Calculated properties

Within TASK on r²SCAN geometries, Ge-doped In2O3 (Ia-3, 6.25% of In sites substituted, 1.9×10²¹ cm⁻³) (periodic array of neutral dopants, site beside 6 O, at the undoped r2SCAN lattice, site symmetry -3, no spin-orbit coupling) (remark: not checked against measurements; another form is close in energy, and other methods may prefer it) is found to have a VBM shift upon doping, with host-core alignment of -0.042 eV, a spectral weight retained by the valence band edge of 89 %, a Ge-projected weight of the valence-band edge of 0.2 %, a CBM shift upon doping, with host-core alignment of -0.266 eV, an unfolded weight at the conduction band edge E_c of 96 % and a fraction of the conduction band edge state on germanium of 4.6 %.